Calculated properties

crystal, symmetry, theory, result
TiV3Zn2C2, P3m1, r2SCAN meta-GGA, K0 161 GPa
orthorhombic ordered Ta₀.₅Nb₀.₅, Cmmm, r2SCAN meta-GGA, calculated VBM–CBM gap 0.00 eV